Computed values

| Formula | Case | Theory | Remark | Result |
|---|---|---|---|---|
| free-standing ZrO2 slab (parent phase: polar orthorhombic Pca21, orientation: (001), cation layers: 6) | bulk P ∥ c, 1×2 cell, 1 × [F⁻(ads) on the +P face, substitutional F_O on the −P face] per 53 Å² cell | one-shot HSE06 on r2SCAN+rVV10 orbitals and geometries | this method missed its lab check; the k-mesh can miss a band edge | IP (bulk VBM, P⁺ surface) 8.98 eV; ionization energy from the bulk VBM at the negative polar surface 8.52 eV |
| a free-standing (101) film of 5 cation layers cut from tetragonal (P42/nmc) Hf0.5Zr0.5O2 | indexed on a 3.6 × 3.6 × 5.2 Å cell, Hf and Zr in alternate planes, 2×1 cell, bare | r2SCAN+rVV10 | not checked against measurements; the k-mesh can miss a band edge | ionisation energy (mean of both faces) 7.14 eV; mean electron affinity of the two faces 2.76 eV; computed band gap (counting any surface states) 4.38 eV |
| free-standing HfO2 slab (parent phase: polar orthorhombic Pca21, orientation: (001), cation layers: 4) | polar axis ∥ c, double-sided H2O adsorption at 2 per 26 Å² per face | r2SCAN+rVV10 | not checked against measurements; it may have no barrier to the lower form; sensitive to the arrangement of H; only metastable; the k-mesh can miss a band edge | ionisation energy of the positively polarised face 4.30 eV; IP on the negative side of the polarization 5.02 eV; electron affinity (positive polarization face) 0.71 eV; EA (negative polar face) 1.43 eV; computed band gap (counting any surface states) 3.59 eV |